* alpha-HgS, applied [1-100]–[11-20] shear of +4.5%: HSE06+D3 average nearest-neighbor distance 2.366 Å, shortest Hg nearest-neighbour distance 2.365 Å, maximum first-shell bond length around mercury 2.368 Å
* CaScZn2Ge2 (P-3m1), on the lattice of CaScCu2Ge2: r2SCAN average nearest-neighbor distance 2.613 Å, mean distance d_avg of the 3 nearest atoms from the Zn site 2.451 Å
* TaAgCu (P4/nmm), -1.5% uniaxial strain along [100], other dimensions held: r2SCAN average nearest-neighbor distance 2.729 Å, shortest Ta nearest-neighbour distance 2.743 Å, maximum first-shell bond length around tantalum 3.010 Å
* C5Sn4 (C2/m), in the Sn4N5 lattice: PBEsol average nearest-neighbor distance 2.180 Å, average C-site bond length (first coordination sphere) 2.275 Å
* AgCu5Ru2 (P3m1), +3% [0001] uniaxial strain, lateral dimensions fixed: r2SCAN average nearest-neighbor distance 2.601 Å, shortest Ru nearest-neighbour distance 2.631 Å, maximum first-shell bond length around ruthenium 2.986 Å
* NbSe2Te2Ti (P3m1), in the HfNbSe2Te2 lattice: r2SCAN+rVV10 average nearest-neighbor distance 2.665 Å, mean distance d_avg of the 6 nearest atoms from the Ti site 2.676 Å
* Li4P2Pb (Cmmm): r2SCAN+D3(BJ) (remark: doubtful) average nearest-neighbor distance 2.438 Å
* Co5CuPt (I4mm), applied [110]–[001] shear of +1.5%: PBEsol average nearest-neighbor distance 2.439 Å, shortest Pt nearest-neighbour distance 2.577 Å, maximum first-shell bond length around platinum 2.671 Å
* CaSrTe4 (P4/nbm), +1.6% [110] uniaxial strain, lateral dimensions fixed: HSE06 average nearest-neighbor distance 2.981 Å, shortest Ca nearest-neighbour distance 3.331 Å, maximum first-shell bond length around calcium 3.352 Å
* W5Ge3 (I4/mcm), +3% shear strain between [100] and [001]: r2SCAN average nearest-neighbor distance 2.562 Å, shortest Ge nearest-neighbour distance 2.510 Å, maximum first-shell bond length around germanium 2.870 Å
* Mo6Pt7 (R-3m), in the Ta6Pt7 lattice: PBEsol average nearest-neighbor distance 2.642 Å, average Mo-site bond length (first coordination sphere) 3.021 Å
* InSb (P-6m2), in the InBi lattice: r2SCAN (remark: doubtful: the k-mesh, or the interpolation on it, may be too coarse) average nearest-neighbor distance 3.401 Å
* CaO3Se (P2_1/c), under biaxial strain of +1.5% in the (010) plane, other dimensions fixed: r2SCAN average nearest-neighbor distance 1.843 Å, shortest O nearest-neighbour distance 1.702 Å, maximum first-shell bond length around oxygen 1.726 Å
* LuSe4Ta (P2/c), applied [001]–[010] shear of +5.4%: r2SCAN average nearest-neighbor distance 2.556 Å, shortest Ta nearest-neighbour distance 2.412 Å, maximum first-shell bond length around tantalum 2.667 Å
* wolframite-type GaO4Ta, under biaxial strain of +2% in the (010) plane, other dimensions fixed: HSE06 average nearest-neighbor distance 1.951 Å, shortest O nearest-neighbour distance 1.913 Å, maximum first-shell bond length around oxygen 2.131 Å
* C6H11NO5 (P1), +1.5% [010] uniaxial strain, lateral dimensions fixed: r2SCAN+D3(BJ) average nearest-neighbor distance 1.078 Å, shortest N nearest-neighbour distance 1.035 Å, maximum first-shell bond length around nitrogen 1.052 Å